## Cs3Er2Br3Cl6 (P-3m1)
HSE06, on r2SCAN+rVV10's cells results
remark: 4f levels left out
rate of change of the HSE06 band gap with pressure: -76.9 meV per GPa
HSE06 band gap volume deformation potential: 1.24 eV